DFT results

a collision-limit estimate on PBE0-D3(BJ) predicts that the gas-phase reaction Pd(MeCp)(allyl) → Pd(allyl) + MeCp (remark: not checked against measurements) has an upper bound on log10(k∞/s⁻¹) at 200 °C of -12.1, an upper bound on log10(k∞/s⁻¹) at 300 °C of -6.4 and an upper bound on log10(k∞/s⁻¹) at 400 °C of -2.4.
a collision-limit estimate on CCSD(T)//PBE0-D3(BJ) predicts that the gas-phase reaction LaCl2(NHtBu) → LaCl2 + NHtBu (remark: not checked against measurements) has an upper bound on log10(k∞/s⁻¹) at 200 °C of -24.6, an upper bound on log10(k∞/s⁻¹) at 300 °C of -16.9 and an upper bound on log10(k∞/s⁻¹) at 400 °C of -11.5.